Calculated properties

compound, system, functional, remark, d_min(O_ads-Ga_surf) [Å], d_min(O_ads-As_surf) [Å], largest change in O–O bond distance upon adsorption [Å]
O2 on GaAs(100)-(2×2) terminated by As-S dimers, associative (non-dissociative) adsorption at 0.78 nm⁻², r2SCAN+rVV10, "at best metastable, as a reacted form is lower in r2SCAN+rVV10; a bond of the surface opens", 1.85, 1.78, 0.268